{"compound": "Li3NbSeTe3", "space_group": "No. 160", "method": "PBEsol", "elastic Debye temperature [K]": 106.2}